First-principles data

low-density a-InGaZnO4 model with ρ = 5.53 g·cm⁻³, Ga atom (bonded to 4 O; to 5 O without the defect; 3.71 Å from the defect) at an O vacancy holding two H (charge 0; as two H on metals; the missing O was bonded to 3 In and 1 Ga; nearest metals Ga at 1.9 Å, In at 2.3 Å, In at 2.4 Å, In at 2.8 Å and In at 3.6 Å) by DFT-r2SCAN (remark: such values missed their lab check; a learned potential made the glass; includes a lasting rearrangement of the glass) => quadrupole coupling C_Q of ⁷¹Ga 14.5 MHz, field-gradient asymmetry η 0.64